ωB97M-V/SMD//B3LYP-D4 predicts that the third transition state of the Ge-Si cleavage reaction in the aqueous etching of SiGe by HF (modeled with the Ge(SiH₃)(OH)F-SiH₃ cluster) (3 further explicit waters, etchant at 1 mol/L, associative path; at this point: 2 H transfers) has an intrinsic atomic orbital (IAO) charge on the Ge center of 1.42 e and an IAO atomic charge on the departing Si atom of -0.25 e.

ωB97M-V/SMD//B3LYP-D4 gives the intermediate in the aqueous cleavage of the Ge-Ge bond of GeH3-GeH3 (a cluster model of germanium) by OH⁻ with N(CH3)4⁺ (3 further explicit waters, etchant at 1 mol/L, its parts already together, direct path with no adduct; at this point: with the bond broken and a new group on the center) an intrinsic atomic orbital (IAO) charge on the Ge center of 0.80 e, an IAO atomic charge on the departing Ge atom of -0.40 e and a Wiberg bond order (WBO) of the new germanium–oxygen bond of 0.72.

ωB97M-V/SMD//B3LYP-D4 predicts that the seventh intermediate in the aqueous oxidation of the Ge-Si bond of Ge(OH)3-SiH3 (a cluster model of SiGe) by peracetic acid with HF (3 further explicit waters, etchant at 1 mol/L, its parts already together, multistep oxidation; at this point: with the bond broken and nothing in its place) has an intrinsic atomic orbital (IAO) charge on the Ge center of 0.87 e and an IAO atomic charge on the departing Si atom of 1.00 e.

ωB97M-V/SMD//B3LYP-D4 predicts that the second intermediate in the aqueous cleavage of the Ge-Ge bond of Ge(OH)3-GeH3 (a cluster model of germanium) by OH⁻ with N(CH3)4⁺ (3 further explicit waters, etchant at 1 mol/L, its parts already together, associative path; at this point: with the bond broken and a new group on the center) has an intrinsic atomic orbital (IAO) charge on the Ge center of 1.77 e and an IAO atomic charge on the departing Ge atom of -0.40 e.

ωB97M-V/SMD//B3LYP-D4 predicts that the second intermediate in the aqueous cleavage of the Ge-Ge bond of GeH(GeH3)(OH)-GeH3 (a cluster model of germanium) by NH2O⁻ (3 further explicit waters, etchant at 1 mol/L, associative path; at this point: with the bond broken and a new group on the center) has an intrinsic atomic orbital (IAO) charge on the Ge center of 1.02 e and an IAO atomic charge on the departing Ge atom of -0.40 e.